First-principles data

Bi2Na3PSr3 (No. 189)
functional: r²SCAN+rVV10
net magnetic moment μ: 0.00 μ_B/atom

N6Sr (No. 70)
functional: r²SCAN+rVV10
net magnetic moment μ: 0.00 μ_B/atom

Ag4BiIn4Te16Zn7 (No. 82)
functional: HSEsol
net magnetic moment μ: 0.00 μ_B/atom

Dion–Jacobson BiCsNb2O7
functional: DFT (r2SCAN)
net magnetic moment μ: 0.00 μ_B/atom

KIn2Sb2 (P63/mmc)
functional: r²SCAN+rVV10
net magnetic moment μ: 0.00 μ_B/atom

B2Fe (No. 62)
functional: DFT-PBEsol
net magnetic moment μ: 0.00 μ_B/atom

Cs3Eu4YbMo8O32 (P1)
functional: DFT (r2SCAN)
remark: the magnetic order is undecided
net magnetic moment μ: 0.52 μ_B/atom

CdSc6Te2 (No. 189)
functional: r²SCAN+rVV10
net magnetic moment μ: 0.00 μ_B/atom

As4O11Ta2 (No. 2)
functional: DFT (r2SCAN)
net magnetic moment μ: 0.00 μ_B/atom

Bi2ClO4Pr (No. 123)
functional: vdW-DF-cx
remark: 4f moments left out
net magnetic moment μ: 0.00 μ_B/atom

Nb13Rh3 (No. 38)
functional: DFT (r2SCAN)
net magnetic moment μ: 0.00 μ_B/atom

ordered Sr0.5Ca0.5CO3 (No. 26)
functional: DFT (r2SCAN)
net magnetic moment μ: 0.00 μ_B/atom

BaNi2Cu3 (P6/mmm)
functional: DFT (r2SCAN)
net magnetic moment μ: 0.00 μ_B/atom

GeSb4Se4 (P-3m1)
functional: r²SCAN+D4
net magnetic moment μ: 0.00 μ_B/atom

Ca8Co7CrLa8Nb8O48 (No. 1)
functional: r²SCAN+U
net magnetic moment μ: 0.01 μ_B/atom

NiS5Ta2 (No. 63)
functional: r²SCAN+rVV10
net magnetic moment μ: 0.00 μ_B/atom